Computed values

compound; case; theory; remark; mean energy of the minority-spin Mo d level in the conduction band above the valence band edge [eV]; bottom of the Mo d level in the conduction band in the minority-spin channel, referenced to the valence band maximum [eV]; E_top(Mo d, minority spin, in CB) − E_VBM [eV]; fractional occupation of the conduction-band Mo d level in the minority spin channel [%]; fraction on the molybdenum atom of the minority-spin Mo d level in the conduction band [%]
MgZnO2 (space group 26, Pmc2₁) with an Mo concentration of 6.6×10²⁰ cm⁻³ on Zn sites (3.12% of them); ordered alloy, periodic array of neutral dopants, at the undoped r2SCAN lattice, site symmetry 1, no spin-orbit coupling; DFT-r2SCAN; "not checked against measurements; another form is close in energy, and other methods may prefer it"; 4.71; 4.25; 6.17; 0.0; 62